*AlH₃Cl + *ScCl₂ → *AlH₂Cl + *ScHCl₂ on the mixed Al/Sc-terminated Al₃Sc(111) surface
functional: optB88-vdW//rev-vdW-DF2
remark: the same calculation in rev-vdW-DF2 missed its lab check; the barrier may be too low, as DFT didn't follow the whole path; a lower minimum lies just before the saddle; the top lies below the separated reactants or products
activation barrier from the separately adsorbed reactants: -0.53 eV

NH₃ on the Si-terminated (111) surface of C54-phase TiSi₂
functional: rev-vdW-DF2
zero-point energy change on adsorption: 0.11 eV
net Bader charge on the adsorbate: 0.04 e
work function change on adsorption (one adsorbate per 1.36 nm²): -0.55 eV
highest harmonic wavenumber of the adsorbate: 3436 cm-1

CHCHCHC(CH)CHC on the (0001) surface of ruthenium
functional: rev-vdW-DF2
remark: this method missed its lab check
formation energy (against CH4(g) and H2(g)): 5.84 eV

Al₂O₃ film on (0001)-oriented 4H-SiC, Al atom (bonded to 5 O at 1.79 to 2.15 Å; 2.0 Å into the amorphous Al2O3 from the interface at the Si face (0001) of 4H-SiC) in a stack
functional: r²SCAN ΔSCF on HSE06 geometries
remark: atoms' shifts narrowly missed their lab check; one small model of the interface; the frozen core made Al's shifts 12% off in test molecules
core-level Al 2p binding-energy shift (relative to the mean line inside the amorphous Al2O3): -0.63 eV

three-step thermal ALD of Mo on the Mo(110) surface with sequential Mo(C₆H₆)(CO)₃, O₂ and CH₃OH exposures, doses: 10 Pa for 2 s then 100 Pa for 10 s then 100 Pa for 10 s, with 5 s purges
functional: a mean-field microkinetic model on optB88-vdW//rev-vdW-DF2 (worse than guessing on published processes)
remark: this model missed its lab check; the model has no sink for the precursor's carbon, so any that stays limits growth; no sign that the precursor is stable; saturation is unsure, as dense layers rebuild the surface
highest temperature of the ALD window (scanned from 50 to 400 °C): 225 °C

Ir(111), with a quarter layer of O in fcc hollows (2×2), N atom (in H4NSi3; bonded to 3 Si, and to Ir of the surface) of reacted trisilylamine (split into H4NSi3 (on Ir and O) and 5 × H (on Ir)), coverage 0.98 per nm²
functional: RPBE ΔSCF on r²SCAN+rVV10 geometries
remark: its lab check passed, but had no case like this; other products may be lower
core-level N 1s binding energy (from the Fermi level, calibrated to one measured line): 397.42 eV

amorphous oxide with a metal composition of In:Ga:Zn = 3:1:2, O atom (bonded to 2 In and 1 Zn; 2.80 Å from the defect) at an O vacancy holding two H (charge +2; as one H on metal and a hydroxyl; the missing O was bonded to 2 In and 1 Ga; nearest metals Ga at 1.8 Å, In at 2.2 Å, In at 2.4 Å, Ga at 3.4 Å and Zn at 3.5 Å)
functional: LAK on r²SCAN geometries
remark: such values missed their lab check; a learned potential made the glass
quadrupole coupling C_Q of ¹⁷O: 4.71 MHz

the gas-phase dissociation TaCl5(PH3)⁺ (in loosely held pieces) → TaCl5⁺ + PH3
functional: ωB97M-V//ωB97X-D3(BJ)
remark: not checked against measurements; DFT may falsely share the charge between the ion's pieces
dissociation energy at 0 K: 1.49 eV

α-cristobalite SiO2(101) with 4.9 single silanols per nm², etch step (*O)3Si(NH2) + HF(g) → (*O)3SiF + NH3(g) (HF replacing NH2), 1.63 nm² cell
functional: transition-state theory on r²SCAN+rVV10
remark: this method missed its lab check on barriers
log10 of the rate of crossing the barrier in s⁻¹ (from the gas at 1 Torr, per free site, 250 °C): 0.1
log10 of the rate of crossing the barrier in s⁻¹ (from the gas at 1 Torr, per free site, 600 °C): 0.9
log10 of the rate constant of crossing the barrier in s⁻¹ (from the adsorbed state, 25 °C): -5.2
log10 of the rate constant of crossing the barrier in s⁻¹ (from the adsorbed state, 250 °C): 2.5
log10 of the rate constant of crossing the barrier in s⁻¹ (from the adsorbed state, 600 °C): 6.6

gas-phase dissociation AlHMe⁻ → AlH + CH3⁻
functional: ωB97M-V//ωB97X-D3(BJ)
remark: not checked against measurements
dissociation energy at 0 K: 2.76 eV

pristine TiN(100), C atom (bonded to 3 C) of intact adsorbed Pt(MeCp)Me3, adsorbed at an areal density of 0.86/nm²
functional: RPBE ΔSCF on r²SCAN+rVV10 geometries
remark: its lab check passed, but had no case like this; partly dissociated, with a bond stretched by over 18%
core-level C 1s binding energy (from the Fermi level, calibrated to one measured line): 284.72 eV

the gas-phase dissociative electron attachment e⁻ + MoCl4(NEt2) → MoCl3(NEt2)⁻ + Cl
functional: B2GP-PLYP-D3(BJ)//ωB97X-D3(BJ)
remark: not checked against measurements
thermochemical threshold energy at 0 K: 0.53 eV